First-principles data

Q: What does BEEF-vdW give for Ru₂Si (010) [Pnma] (6.0 Å thick film)?
A: The work function Φ is 5.04 eV.

Task: estimate the r²SCAN+D3(BJ) result for a 2D sheet of Ta₂HfSe₆ [C2/m] (layer number N = 1).
Answer: E_form -1.00 eV per atom

Q: What does optB88-vdW give for IrInO4 [I41md] (remark: doubtful: it includes the strain energy of another functional's geometry)?
A: The E_form is -1.22 eV per atom.

Task: estimate the r²SCAN+SOC result for SnInAu (110) [F4̄3m] (4.7 Å thick film).
Answer: work function Φ 4.34 eV